GaSbTe [R-3m, #166]; HSE06+D3; density: 6.12 g/cm³; energy above competing phases: 48 meV/atom
PbCu$_2$SiTe$_4$ [P3$_1$21, #152]; r2SCAN meta-GGA; formation energy: -0.14 eV per atom
V$_3$B$_4$ [P4$_2$/nmc, #137]; r2SCAN meta-GGA; bulk modulus: 294 GPa
LiMgMn$_2$GeAs [Pmma, #51]; r2SCAN meta-GGA; volume: 17.5 Å³ per atom
MgSi10C10 [P3m1], (11-21) surface; r2SCAN meta-GGA (remark: may be polar); surface energy: 3.09 J/m²
AgZn$_2$AlSe$_4$ [P-42m, #111]; r2SCAN meta-GGA; net magnetic moment: 0.00 μB per atom
half-Heusler MgCuSb [F-43m, #216]; DFT (PBEsol); density: 5.95 g/cm³; states at Fermi level: 0.14 per eV per atom
Pr$_2$O$_2$Te [I4/mmm, #139]; r²SCAN+rVV10; density: 6.78 g/cm³; energy above competing phases: -185 meV/atom
Cd5Te4S [R3m], carriers: both; HSE06 with spin-orbit coupling where it matters, at 300 K; density-of-states mass of the electrons in HSE06: 0.13 mₑ; density-of-states mass of the holes in HSE06: 0.50 mₑ
Sc$_4$Ge$_2$O$_4$Te(100) surface [C2/c, #15]; r2SCAN meta-GGA; surface energy: 0.64 J/m²
rutile SnO$_2$ [P4$_2$/mnm, #136], temperature: 300; r2SCAN meta-GGA; lattice thermal conductivity in its best direction at 300 K by the Boltzmann equation in r2SCAN: 59.92 W/(m K); mean lattice thermal conductivity with one isotope of each element at 300 K by the Boltzmann equation in r2SCAN: 48.77 W/(m K); share of the heat-carrying phonons' scattering that is by four-phonon collisions at 300 K by the Boltzmann equation in r2SCAN: 3.8 %; free path beyond which half of the heat is carried at 300 K by the Boltzmann equation in r2SCAN: 80.2 nm; lattice thermal conductivity along a at 300 K by the Boltzmann equation in r2SCAN: 39.25 W/(m K); lattice thermal conductivity along b at 300 K by the Boltzmann equation in r2SCAN: 39.25 W/(m K) [measured: thermal conductivity 55 W/(m K) (rutile, in the basal plane)]
monazite NdVO$_4$; r2SCAN meta-GGA; density: 5.37 g/cm³; energy above competing phases: 32 meV/atom